DFT results

According to RPBE ΔSCF on r²SCAN+rVV10 geometries, a surface Mo atom (bonded to 10 Mo, and to F and S of the adsorbate; level with the adsorbate-free surface's top heavy atom; one of 3 alike) beside reacted SF4 (split into S (on Mo) and 4 × F (on Mo)) on Mo(110) (clean surface) (coverage 0.89 per nm²) (remark: its lab check passed, but had no case like this; other products may be lower) has a Mo 3d5/2 binding energy (referenced to the Fermi level, calibrated to one measured line) of 227.90 eV and a binding energy offset of the molybdenum 3d5/2 photoemission peak from the substrate's own peak of 0.01 eV.

At the PBEsol ΔSCF on r²SCAN+rVV10 geometries level, a Mo atom (in C6MoO5; bonded to 6 C) of reacted Mo(CO)6 (split into C6MoO5 (on Al) and O (on Al)) on Al(111) (clean surface) (coverage 0.91 per nm²) (remark: its lab check passed, but had no case like this; its calibration, in a metal, may not carry over; other products may be lower; less sure for a transition metal in a compound) shows a Mo 3d5/2 binding energy (referenced to the Fermi level, calibrated to one measured line) of 227.95 eV.